When Li2Cu2HfS4 (space group I-42m, tetragonal) is calculated with PBE, the volume per atom is 20.6 Å³/atom.
We ran r2SCAN on TiCuSi2 (space group P4/nmm, tetragonal) and found that its mass density is 5.12 g/cc, its energy relative to competing phases is -1 meV/atom, its crystal binding energy relative to isolated atoms is 4.91 eV atom⁻¹ and its electronic DOS g(EF) is 0.47 per eV per atom.
We ran r2SCAN on KBePO4 (space group P31c) and found that its magnetic moment per atom is 0.00 Bohr magnetons per atom.
When V2O3 (space group C2/m, monoclinic) is calculated with r2SCAN, the magnetic moment per atom is 0.00 Bohr magnetons per atom.
We ran r2SCAN on Co2InSe2 (space group I4/mmm, tetragonal) and found that its magnetic moment per atom is 0.00 Bohr magnetons per atom.
When Rb2SnBi2 (space group Ibam) is calculated with PBE, the magnetic moment per atom is 0.00 Bohr magnetons per atom.
We ran r²SCAN+rVV10 on Li3MnBi2 (space group I-42d, tetragonal) and found that its magnetic moment per atom is 0.67 Bohr magnetons per atom.
When double perovskite La2CoFeO6 (space group P21/c) is calculated with r2SCAN, the formation energy per atom is -2.68 eV atom⁻¹.